Simulation summary

Compound & Symmetry & System & Method & Remark & Result \\
\hline
orthorhombic RhSi (rhodium monosilicide) & Pnma, orthorhombic & Zr-for-Rh substitution (ZrRh) & r2SCAN & not checked against measurements; may not be converged with the cell's size & solution energy (against bulk Zr and bulk Rh) 1.73 eV \\
trigonal Ta₂C (ditantalum carbide) & P3̄m1, trigonal & Ge-for-Ta substitution (GeTa), element-rich limits at μ_i = μ_i(pure element) or where a vacancy formation energy reaches zero, other compounds neglected & RPBE on r2SCAN geometries & not checked against measurements & solution energy (Ta-rich, Ge from bulk Ge) 3.30 eV; solution energy (C-rich, Ge from bulk Ge) 2.30 eV \\
MoC & P-6m2 & F trapped at a vacancy of C, F next to 6 Mo and 8 C, including the vacancy's formation, F taken from HF with release of H2, removed C referred to the pure element & RPBE on rescaled r2SCAN geometries & not checked against measurements & solution energy (without zero-point energy) 2.77 eV; solution energy (with zero-point energy from r2SCAN) 2.73 eV \\
hexagonal Ti₃SiC₂ (titanium carbosilicide) & P6₃/mmc, hexagonal & Sn-for-Ti substitution (SnTi), most favorable crystallographically distinct site & r2SCAN & not checked against measurements & solution energy (against bulk Sn and bulk Ti) 4.91 eV \\
hexagonal Ti₅Si₃ (pentatitanium trisilicide) & P6₃/mcm, hexagonal & bound S–vacancy pair, with the vacancy on the Ti site,, Ti vacancy plus S, lowest of the inequivalent sites, 5 Ti in the first shell, vacancy formation energy included, S reference H₂S minus released H₂, removed Ti relative to pure Ti & PBEsol on rescaled r2SCAN geometries & not checked against measurements; a site further from the vacancy may bind it more & solution energy (without zero-point energy) 0.39 eV; solution energy (with zero-point energy from r2SCAN) 0.32 eV \\
Si interstitial in a-Hf₄₁Si₁₁N₄₈ & - & geometry-optimized from the largest cavities, site average & PBEsol on r2SCAN geometries & not checked against measurements; a learned potential made the glass & solution energy (against bulk Si) 0.66 eV \\
cubic Nb (columbium) & Im3̄m, cubic & interstitial B (Bᵢ), energetically favored site, boron surrounded by 6 Nb, supplied by B₂H₆ decomposition giving off H₂ & r2SCAN+rVV10 on rescaled r2SCAN geometries & the same calculation in r2SCAN missed its lab check on heats of solution & solution energy (without zero-point energy) 0.00 eV; solution energy (with zero-point energy from r2SCAN) -0.33 eV \\
orthorhombic MoN (molybdenum mononitride) & Pnma, orthorhombic & bound B–vacancy pair, with the vacancy on the N site,, B coordinated by 6 Mo, vacancy formation energy included, referenced to α-rhombohedral B and elemental N & r2SCAN+rVV10 on rescaled r2SCAN geometries & not checked against measurements; the defect's cell may have distorted, which slightly raises its energy & solution energy (without zero-point energy) 1.35 eV \\
cubic AuAl₂ (gold dialuminide) & Fm3̄m, cubic & Cu-for-Au substitution (CuAu), element-rich limits at μ_i = μ_i(pure element) or where a vacancy formation energy reaches zero, other compounds neglected & PBEsol on r2SCAN geometries & not checked against measurements & solution energy (Au-rich, Cu from bulk Cu) 0.90 eV; solution energy (Al-rich, Cu from bulk Cu) -0.46 eV \\
hexagonal Zr (zirconium) & P6₃/mmc, hexagonal & interstitial C (Cᵢ), energetically favored site, carbon surrounded by 6 Zr, supplied by CH₄ decomposition giving off H₂ & r2SCAN & this method missed its lab check on heats of solution & solution energy (without zero-point energy) -0.63 eV; solution energy (with zero-point energy) -1.20 eV \\
TiB2 & P6/mmm & Nb on Ti's site & RPBE on r2SCAN geometries & not checked against measurements; may not be converged with the cell's size & solution energy (against bulk Nb and bulk Ti) 0.70 eV \\
tetragonal NbAl₃ (niobium trialuminide) & I4/mmm, tetragonal & La-for-Nb substitution (LaNb), element-rich limits at μ_i = μ_i(pure element) or where a vacancy formation energy reaches zero, other compounds neglected & r2SCAN & not checked against measurements & solution energy (Nb-rich, La from bulk La) 3.27 eV; solution energy (Al-rich, La from bulk La) 1.34 eV \\
trigonal Al₃Ni₂ & P3̄m1, trigonal & Hf-for-Al substitution (HfAl), lowest of the nonequivalent sites, elemental-reference or zero-vacancy-energy bounds for the rich limits, equilibrium with other compounds disregarded & r2SCAN & not checked against measurements & solution energy (Ni-rich, Hf from bulk Hf) -0.02 eV; solution energy (Al-rich, Hf from bulk Hf) 1.05 eV \\
tetragonal Nb₄N₃ & I4/mmm, tetragonal & interstitial Li (Liᵢ) & PBEsol on r2SCAN geometries & not checked against measurements & solution energy (against bulk Li) 3.22 eV \\
Co interstitial in a-La₂O₃ & - & q = +3, midgap Fermi level, mean over the most stable site in each supercell & r2SCAN+rVV10 on r2SCAN geometries & not checked against measurements; a learned potential made the glass; charge or spin leaves the guest in some cells; an electronic state is unsure; the glass settled further in some cells & solution energy (against bulk Co) 1.71 eV; solution energy (against a free Co atom) -3.18 eV \\
Ga interstitial in a-La₂Si₂O₇ & - & defect charge 0, energetically preferred site of each cell, arithmetic mean over cells & HSE06 on r2SCAN geometries & not checked against measurements; a learned potential made the glass & solution energy (against a free Ga atom) -0.51 eV \\